r2SCAN+rVV10 gives Cs2SeBr2Cl4 in I4/mmm a largest Brillouin scattering figure of merit n⁷p²/ρv of 1247 10⁻⁹ m² s/kg, a pressure coefficient of the mean refractive index of 71.40 10⁻³ per GPa, a highest photoelastic stress coefficient of 30.8 per TPa and a maximum acousto-optic figure of merit M2 for longitudinal waves of 158.32 10⁻¹⁵ s³/kg.
r2SCAN+rVV10 predicts that HgZn(AsO4)(OH) in #62 has a largest Brillouin scattering figure of merit n⁷p²/ρv of 161.5 10⁻⁹ m² s/kg, a pressure coefficient of the mean refractive index of 5.43 10⁻³ per GPa, a highest photoelastic stress coefficient of 6.53 per TPa and a maximum acousto-optic figure of merit M2 for longitudinal waves of 4.90 10⁻¹⁵ s³/kg.
r2SCAN+rVV10 gives Rb3Mg2H7 in #139 a largest Brillouin scattering figure of merit n⁷p²/ρv of 86.0 10⁻⁹ m² s/kg, a pressure coefficient of the mean refractive index of 9.49 10⁻³ per GPa, a highest photoelastic stress coefficient of 8.55 per TPa and a maximum acousto-optic figure of merit M2 for longitudinal waves of 2.51 10⁻¹⁵ s³/kg.
r2SCAN+rVV10 predicts that Ruddlesden–Popper Cs3Cd2Cl7 has a largest Brillouin scattering figure of merit n⁷p²/ρv of 190.3 10⁻⁹ m² s/kg, a pressure coefficient of the mean refractive index of 16.07 10⁻³ per GPa and a maximum acousto-optic figure of merit M2 for longitudinal waves of 12.1 10⁻¹⁵ s³/kg.